- Si adatom on Os(0001): r²SCAN+rVV10 distance to the nearest Os atom (at the easiest hop's saddle) 2.35 Å, height above the clean surface's outermost atom (at the easiest hop's saddle) 1.87 Å, Bader charge (at the easiest hop's saddle) 0.70 e, magnitude of its Hirshfeld spin moment (at the easiest hop's saddle) 0.00 μB